DFT results

formula	space group	system	theory	remark	result
C	Fd-3m	cleavage on the (100) plane, cut between atomic planes 0.89 Å apart	HSE06 on r²SCAN geometries	not checked against measurements; may be of another magnetic state	relaxed work of separation W_sep in the 1×1 surface cell (both surfaces combined) 19.24 J/m2
gas-phase reaction Si(nBu)Cl3 → SiHCl3 + C4H8	-	C4H8: 1-butene	ωB97M-V//PBE0-D3(BJ)	not checked against measurements	one-step enthalpy of the transition state relative to the reactants at 298 K 313.7 kJ mol⁻¹; one-step activation free energy at 298 K and 1 bar 315 kJ mol⁻¹; one-step activation free energy at 500 K and 1 bar 316 kJ mol⁻¹; one-step activation free energy at 700 K and 1 bar 316 kJ mol⁻¹
N_O defect in a-In-Ga-Zn-O with a cation ratio of In:Ga:Zn = 3:1:1	-	threefold O site in the pristine host with Zn at 1.91 Å and In at 2.02 and 2.03 Å, EF = EC, ½N₂ and ½O₂ as references	DD-PBE0	a learned potential made the glass; not checked against measurements, and a related check on crystals missed; a single hole may be bound too weakly; one site in one model	E_form, charge state 0 4.71 eV
Al/β-Si₃N₄(0001) (single adatom, clean surface)	-	prior to any reaction with the substrate	rev-vdW-DF2	the same calculation in r2SCAN+rVV10 missed its lab check; the surface is metastable, as it has a lower form	Eb = E_slab + E_atom − E_slab+atom 4.49 eV